First-principles data

Crystal, Symmetry, Case, Method, Result
intermetallic BaCuGa, "P63/mmc, hexagonal", spin-orbit: if heavy, r2SCAN meta-GGA, "electron-phonon-coupling-weighted log-average phonon energy 7.5 meV; defect-free London length λL calculated with r2SCAN, including the spin-orbit correction if any 59 nm; ξ0 (clean limit, r2SCAN + any SOC correction) 181 nm; spread of the SC gap Δ(k) over the FS (r2SCAN, incl. any SOC correction) 49 %; r2SCAN λ⟨ω²⟩ with spin-orbit correction where applied 77 meV²"
Ti3GaO, Cmcm, spin-orbit: if heavy, r2SCAN meta-GGA, "electron-phonon-coupling-weighted log-average phonon energy 22.9 meV; defect-free London length λL calculated with r2SCAN, including the spin-orbit correction if any 75 nm; ξ0 (clean limit, r2SCAN + any SOC correction) 97 nm; spread of the SC gap Δ(k) over the FS (r2SCAN, incl. any SOC correction) 63 %; r2SCAN λ⟨ω²⟩ with spin-orbit correction where applied 461 meV²"
intermetallic PrPtAl, "P-62m, hexagonal", -, GGA-PBEsol, electron-phonon-coupling-weighted log-average phonon energy 11.7 meV; defect-free London length λL 75 nm; coherence length ξ of the defect-free superconductor 493 nm; product λ⟨ω²⟩ of EPC constant and mean square phonon frequency 113 meV²
zirconium niobium carbide (ZrNb2C3), "P-3m1, trigonal", spin-orbit: if heavy, r2SCAN meta-GGA, "electron-phonon-coupling-weighted log-average phonon energy 29.0 meV; defect-free London length λL calculated with r2SCAN, including the spin-orbit correction if any 48 nm; ξ0 (clean limit, r2SCAN + any SOC correction) 65 nm; spread of the SC gap Δ(k) over the FS (r2SCAN, incl. any SOC correction) 19 %; r2SCAN λ⟨ω²⟩ with spin-orbit correction where applied 1235 meV²"
Sc3TiN4, R-3m, spin-orbit: if heavy, r2SCAN meta-GGA, "electron-phonon-coupling-weighted log-average phonon energy 38.5 meV; defect-free London length λL calculated with r2SCAN, including the spin-orbit correction if any 65 nm; ξ0 (clean limit, r2SCAN + any SOC correction) 1686 nm; r2SCAN λ⟨ω²⟩ with spin-orbit correction where applied 775 meV²"
CaPd4P2, P42/mnm, -, GGA-PBEsol, electron-phonon-coupling-weighted log-average phonon energy 15.3 meV; defect-free London length λL 62 nm; coherence length ξ of the defect-free superconductor 508 nm; product λ⟨ω²⟩ of EPC constant and mean square phonon frequency 195 meV²
Ti4CN3, R-3m, -, GGA-PBEsol, electron-phonon-coupling-weighted log-average phonon energy 39.2 meV; defect-free London length λL 38 nm; coherence length ξ of the defect-free superconductor 140 nm; relative spread of the superconducting gap Δk across the Fermi surface 47 %; product λ⟨ω²⟩ of EPC constant and mean square phonon frequency 1189 meV²
Sc3Ni4As4, Immm, -, GGA-PBEsol, electron-phonon-coupling-weighted log-average phonon energy 17.9 meV; product λ⟨ω²⟩ of EPC constant and mean square phonon frequency 92 meV²
Lu3P2Se, "P-3m1, trigonal", -, r2SCAN meta-GGA, electron-phonon-coupling-weighted log-average phonon energy 16.8 meV; twice the first moment of the Eliashberg function α²F(ω) in r2SCAN 86 meV²
terbium rhenium boride (Tb3ReB7), "Cmcm, orthorhombic", -, GGA-PBEsol, electron-phonon-coupling-weighted log-average phonon energy 27.8 meV; defect-free London length λL 125 nm; coherence length ξ of the defect-free superconductor 51 nm; relative spread of the superconducting gap Δk across the Fermi surface 69 %; product λ⟨ω²⟩ of EPC constant and mean square phonon frequency 1003 meV²
calcium gallium silicide (Ca2GaSi3), "Imm2, orthorhombic", -, GGA-PBEsol, electron-phonon-coupling-weighted log-average phonon energy 12.9 meV; defect-free London length λL 57 nm; coherence length ξ of the defect-free superconductor 355 nm; relative spread of the superconducting gap Δk across the Fermi surface 66 %; product λ⟨ω²⟩ of EPC constant and mean square phonon frequency 251 meV²
cubic Laves phase lanthanum dialuminide, -, -, GGA-PBEsol, electron-phonon-coupling-weighted log-average phonon energy 14.9 meV; defect-free London length λL 67 nm; coherence length ξ of the defect-free superconductor 128 nm; relative spread of the superconducting gap Δk across the Fermi surface 25 %; product λ⟨ω²⟩ of EPC constant and mean square phonon frequency 222 meV²
scandium zirconium nitride (ScZrN2), "R-3m, rhombohedral", -, GGA-PBEsol, electron-phonon-coupling-weighted log-average phonon energy 41.1 meV; defect-free London length λL 36 nm; coherence length ξ of the defect-free superconductor 418 nm; relative spread of the superconducting gap Δk across the Fermi surface 37 %; product λ⟨ω²⟩ of EPC constant and mean square phonon frequency 1050 meV²
intermetallic NaAu4In2, "I4/mmm, tetragonal", -, r2SCAN meta-GGA, electron-phonon-coupling-weighted log-average phonon energy 4.1 meV; intrinsic London penetration depth calculated with r²SCAN 44 nm; r2SCAN superconducting coherence length in the clean limit 448 nm; relative width of the superconducting gap distribution on the Fermi surface (r2SCAN functional) 39 %; twice the first moment of the Eliashberg function α²F(ω) in r2SCAN 39 meV²
barium yttrium zinc germanide (BaYZn2Ge2), "P-3m1, trigonal", spin-orbit: if heavy, r2SCAN meta-GGA, "electron-phonon-coupling-weighted log-average phonon energy 10.7 meV; defect-free London length λL calculated with r2SCAN, including the spin-orbit correction if any 79 nm; ξ0 (clean limit, r2SCAN + any SOC correction) 156 nm; spread of the SC gap Δ(k) over the FS (r2SCAN, incl. any SOC correction) 53 %; r2SCAN λ⟨ω²⟩ with spin-orbit correction where applied 94 meV²"
In4SbS3, "I4/mmm, tetragonal", -, GGA-PBEsol, electron-phonon-coupling-weighted log-average phonon energy 12.4 meV; defect-free London length λL 52 nm; coherence length ξ of the defect-free superconductor 72 nm; relative spread of the superconducting gap Δk across the Fermi surface 37 %; product λ⟨ω²⟩ of EPC constant and mean square phonon frequency 204 meV²
intermetallic Y3In5, "Cmcm, orthorhombic", -, GGA-PBEsol, electron-phonon-coupling-weighted log-average phonon energy 10.4 meV; product λ⟨ω²⟩ of EPC constant and mean square phonon frequency 60 meV²
Y2RhSi, Amm2, -, GGA-PBEsol, electron-phonon-coupling-weighted log-average phonon energy 12.7 meV; defect-free London length λL 84 nm; coherence length ξ of the defect-free superconductor 363 nm; product λ⟨ω²⟩ of EPC constant and mean square phonon frequency 140 meV²
1T-titanium(IV) selenide, -, -, GGA-PBEsol, electron-phonon-coupling-weighted log-average phonon energy 15.1 meV; defect-free London length λL 85 nm; coherence length ξ of the defect-free superconductor 330 nm; relative spread of the superconducting gap Δk across the Fermi surface 113 %; product λ⟨ω²⟩ of EPC constant and mean square phonon frequency 161 meV²
barium cadmium germanide (BaCd4Ge2), "Cmmm, orthorhombic", -, GGA-PBEsol, electron-phonon-coupling-weighted log-average phonon energy 10.2 meV; defect-free London length λL 48 nm; coherence length ξ of the defect-free superconductor 4493 nm; product λ⟨ω²⟩ of EPC constant and mean square phonon frequency 63 meV²
tantalum nitride (Ta4N5), "I4/m, tetragonal", -, GGA-PBEsol, electron-phonon-coupling-weighted log-average phonon energy 19.9 meV; defect-free London length λL 47 nm; coherence length ξ of the defect-free superconductor 137 nm; relative spread of the superconducting gap Δk across the Fermi surface 45 %; product λ⟨ω²⟩ of EPC constant and mean square phonon frequency 781 meV²
zirconium zinc oxide (Zr4Zn2O), "C2/m, monoclinic", -, GGA-PBEsol, electron-phonon-coupling-weighted log-average phonon energy 14.2 meV; defect-free London length λL 75 nm; coherence length ξ of the defect-free superconductor 44 nm; relative spread of the superconducting gap Δk across the Fermi surface 53 %; product λ⟨ω²⟩ of EPC constant and mean square phonon frequency 247 meV²
sodium zinc germanide (NaZnGe), "Imm2, orthorhombic", -, GGA-PBEsol, electron-phonon-coupling-weighted log-average phonon energy 8.4 meV; defect-free London length λL 72 nm; coherence length ξ of the defect-free superconductor 159 nm; relative spread of the superconducting gap Δk across the Fermi surface 28 %; product λ⟨ω²⟩ of EPC constant and mean square phonon frequency 100 meV²
zirconium titanium nitride (ZrTi3N4), "Pm-3m, cubic", -, GGA-PBEsol, electron-phonon-coupling-weighted log-average phonon energy 30.8 meV; defect-free London length λL 34 nm; coherence length ξ of the defect-free superconductor 50 nm; relative spread of the superconducting gap Δk across the Fermi surface 36 %; product λ⟨ω²⟩ of EPC constant and mean square phonon frequency 1143 meV²
hafnium titanium carbide (Hf4TiC5), "R-3m, rhombohedral", -, r2SCAN meta-GGA, electron-phonon-coupling-weighted log-average phonon energy 39.5 meV; twice the first moment of the Eliashberg function α²F(ω) in r2SCAN 551 meV²
zirconium copper germanide (Zr4CuGe), "I422, tetragonal", -, GGA-PBEsol, electron-phonon-coupling-weighted log-average phonon energy 14.4 meV; defect-free London length λL 82 nm; coherence length ξ of the defect-free superconductor 53 nm; relative spread of the superconducting gap Δk across the Fermi surface 38 %; product λ⟨ω²⟩ of EPC constant and mean square phonon frequency 182 meV²
niobium copper silicide (Nb2CuSi2), "P4/mbm, tetragonal", spin-orbit: if heavy, r2SCAN meta-GGA, "electron-phonon-coupling-weighted log-average phonon energy 12.7 meV; defect-free London length λL calculated with r2SCAN, including the spin-orbit correction if any 73 nm; ξ0 (clean limit, r2SCAN + any SOC correction) 18 nm; spread of the SC gap Δ(k) over the FS (r2SCAN, incl. any SOC correction) 54 %; r2SCAN λ⟨ω²⟩ with spin-orbit correction where applied 447 meV²"
Ga4Se3S2, "C2/m, monoclinic", -, GGA-PBEsol, electron-phonon-coupling-weighted log-average phonon energy 13.1 meV; defect-free London length λL 60 nm; coherence length ξ of the defect-free superconductor 743 nm; relative spread of the superconducting gap Δk across the Fermi surface 41 %; product λ⟨ω²⟩ of EPC constant and mean square phonon frequency 143 meV²
Sn4SbTe3, "I4/mmm, tetragonal", -, GGA-PBEsol, electron-phonon-coupling-weighted log-average phonon energy 9.0 meV; defect-free London length λL 58 nm; coherence length ξ of the defect-free superconductor 432 nm; relative spread of the superconducting gap Δk across the Fermi surface 59 %; product λ⟨ω²⟩ of EPC constant and mean square phonon frequency 60 meV²
zirconium gallium carbide (Zr3GaC4), "Pm-3m, cubic", -, GGA-PBEsol, electron-phonon-coupling-weighted log-average phonon energy 17.5 meV; defect-free London length λL 52 nm; coherence length ξ of the defect-free superconductor 167 nm; relative spread of the superconducting gap Δk across the Fermi surface 145 %; product λ⟨ω²⟩ of EPC constant and mean square phonon frequency 564 meV²
niobium gallium carbide (Nb6GaC4), "Cmcm, orthorhombic", -, GGA-PBEsol, electron-phonon-coupling-weighted log-average phonon energy 27.2 meV; defect-free London length λL 78 nm; coherence length ξ of the defect-free superconductor 238 nm; relative spread of the superconducting gap Δk across the Fermi surface 51 %; product λ⟨ω²⟩ of EPC constant and mean square phonon frequency 709 meV²
vanadium gallium carbide (V6GaC4), "Cmcm, orthorhombic", -, GGA-PBEsol, electron-phonon-coupling-weighted log-average phonon energy 32.4 meV; product λ⟨ω²⟩ of EPC constant and mean square phonon frequency 585 meV²